Calculated properties

## BiTeSe₄ in P2/m, no. 10, two-dimensional crystal, 4 monolayers
r²SCAN+D3(BJ) results
cleavage energy: 0.40 J/m²

## Nb6Ni7, (10-11) film, about 8 Å thick, with Ta for the outermost Nb
DFT-PBEsol results
density of states within about 0.2 eV of the Fermi level: 1.134 states/eV per atom

## 2H-MoTe2 in P63/mmc, Ge substituting for Mo, 1 in 8
revPBE0 results
remark: doubtful: the moment doesn't fit the electron count, so bands are partly filled on this k-mesh
net spin moment of the cell: 1 μB
largest spin moment on one atom: 0.408 μB

## KTaO3 in R-3, (11-20) surface, 5.4 Å film
hybrid DFT (HSE06) results
ionization potential: 6.94 eV

## ZnCa in Cmcm, no. 63, neutral V_Zn center, 24-site supercell, μ_Ca at the Ca-rich limit
SevenNet-0 (machine-learned potential) results
remark: doubtful: it relaxed to a cell whose proportions differ from the given one's by over 8%
formation energy: 0.13 eV

## Zr2Co in I4/mcm, Hf substituting for Zr, 1 in 16
DFT-PBEsol results
substitution energy: -0.03 eV

## MoTa₂N₃ in P6̄m2, no. 187
DFT (LDA) results
density of states within about 0.4 eV of the Fermi level: 0.346 states/eV per atom

## double perovskite TaAlSr₂O₆, Cd_Ta center, 1 of 4 replaced
AM05 results
remark: doubtful: the moment doesn't fit the electron count, so bands are partly filled on this k-mesh
calculated widest gap near the Fermi level: 3.443 eV
calculated gap between filled and empty levels: 0.000 eV

## SnGe5Se3Te3 in Cm
PET-OMat-S (machine-learned potential) results
bulk modulus: 32 GPa

## CaSnTeO6 in P312
evGW0@r²SCAN results
calculated band gap: 5.49 eV

## (110)-oriented Al₄ScY₃ surface in P4/mmm, no. 123, film 9.9 angstroms in thickness
hybrid DFT (HSE06) results
work function: 3.25 eV

## Ga₃In₅Te₄Se₄ in Cm, no. 8, neutral V_In center (site 5 of 5), 48-atom host supercell
optB88-vdW results
remark: doubtful: the moment doesn't fit the electron count, so bands are partly filled on this k-mesh
net spin moment of the cell: 0.561 μB
largest spin moment on one atom: 0.098 μB

## MgPt4PdSb in P4/mmm
DFT (r2SCAN) results
density of states within about 0.4 eV of the Fermi level: 0.380 states/eV per atom

## AlMnTe₄ in P2/m, no. 10, two-dimensional crystal, 1-layer-thick film
rev-vdW-DF2 results
net magnetic moment: 0.42 μB per atom

## (001)-oriented Co₂Mo surface in Cmcm, no. 63, film 8.2 angstroms in thickness
hybrid DFT (HSE06) results
remark: doubtful
work function: 4.68 eV

## (101̄0)-oriented Al₃CuAu₂Hf₃ surface in P6̄2m, no. 189, film 11.6 angstroms in thickness
PET-MAD-S 1.6 (machine-learned potential) results
surface energy: 1.99 J/m²